Simulation summary

the reaction RuO2* → RuO* + O* on Al-terminated RuAl(100) precovered with 20.5 O per nm², 1.07 nm² cell / harmonic transition-state theory on optB88-vdW//rev-vdW-DF2 (remark: the same calculation in rev-vdW-DF2 missed its lab check on clean surfaces' barriers; the surface itself rearranges; the layer rearranges into a higher form than its reference, and a lower one may exist; an adsorbed state may be short-lived; the layer has a lower arrangement that the search missed; may include a further rebuilding of the surface; no saddle, and the path may rise further) / 200 °C forward rate constant, log10(k/s⁻¹) -10.6 / 300 °C forward rate constant, log10(k/s⁻¹) -6.6 / 400 °C forward rate constant, log10(k/s⁻¹) -3.7 / log10 of the reverse rate constant in s⁻¹ at 300 °C, per site at unit coverages -42.8
elemental silicon-I, Fe$_{i}$ / r2SCAN meta-GGA (remark: may be far off, from a poor partition) / net atomic charge of Fe from Bader analysis, defect charge state +1 0.39 e / net atomic charge of Fe from Bader analysis, defect charge state 0 0.22 e
low-density amorphous InGaZnO$_{4}$ (5.24 g/cm³), Zn atom (bonded to 3 O; 3.35 Å from the defect) at an O vacancy holding one H (charge -1; as H on metal; the missing O was bonded to 1 In, 1 Ga and 1 Zn; nearest metals Zn at 1.5 Å, Ga at 1.9 Å, In at 2.2 Å, Zn at 2.7 Å and In at 3.1 Å) / LAK on r²SCAN geometries (remark: such values missed their lab check; a learned potential made the glass; metals trap two of the electrons, and in HSE06 such forms are almost never as stable as charge +1) / C_Q (e²qQ/h) of ⁶⁷Zn 46.7 MHz
initially clean TiN(100) after adsorption of 8.4 Cl atoms per nm², A = 0.71 nm² per surface cell / r²SCAN+rVV10 (remark: from a provisional projection) / ⟨ICOHP⟩ of intact Ti–N back bonds, before modification, surface Ti sites taking up 1 added Cl -3.52 eV / bond-averaged ICOHP for intact back bonds from surface Ti with 1 added Cl to neighboring N, after modification -3.00 eV
o-HfO$_{2}$ (Pca2₁, polar), (001) film, equibiaxial strain +1% (tensile positive) / DFT (PBEsol) (remark: not checked against measurements) / unit-cell edge length a 5.281 Å / b 5.068 Å / lattice parameter c 5.010 Å
initially clean GaAs(110) after adsorption of 13.3 Cl atoms per nm², reaction Cl(g) → Cl(surface), A = 1.35 nm² per surface cell / RPBE//r²SCAN+rVV10 (remark: r2SCAN+rVV10 missed its lab check on metals; a rebuilt layer, which a real surface needn't reach) / mean differential reaction energy over the range from zero to this coverage -2.49 eV
added Al atom in a-HfO$_{2}$, total charge +1, E$_{F}$ halfway between the band edges, sample mean over cells with the metal at each cell's lowest-energy site / PBEsol on r²SCAN geometries (remark: not checked against measurements; a learned potential made the glass; charge or spin leaves the guest in some cells; the glass settled further in some cells) / formation energy with μ_Al = E(bulk Al) -0.95 eV / incorporation energy relative to an isolated Al atom -4.76 eV
amorphous In-Ga-Zn-O (In:Ga:Zn = 2:1:1), In atom (bonded to 6 O; 3.76 Å from the defect) at an O vacancy (charge +2; the missing O was bonded to 1 In and 2 Ga; nearest metals Ga at 2.3 Å, In at 2.5 Å, Ga at 2.6 Å, In at 3.1 Å and In at 3.6 Å) / HSE06 on r²SCAN geometries (remark: such values missed their lab check, which had only other elements; a learned potential made the glass) / QCC C_Q for In-115 293 MHz